First-principles data

Calculations on the neutral complex [Si(C3H3O4)(OH)3(H2O)] in water (trigonal bipyramidal, singlet, ligand bound by 1 carboxyl O, protonated at carboxyl O; ligand, in any protonation state: malonate) with B3LYP-D4/C-PCM with 12 explicit outer waters yield an average bond distance between Si and the carboxyl O of the ligand of 1.832 Å, a mean Si–OH bond distance of 1.661 Å, a mean Si–O(H2O) bond length of 1.854 Å, a no. of H-bonds donated to outer H₂O of 4 and a number of HOH···solute hydrogen bonds from the outer waters of 5.